Hf$_4$NiIr(110) [I422] was studied in r2SCAN meta-GGA, where its surface energy γ equals 2.09 J/m².
Hf$_2$Pt$_3$(112) [I4/mmm] was studied in r2SCAN+rVV10, where its surface energy γ equals 2.16 J/m².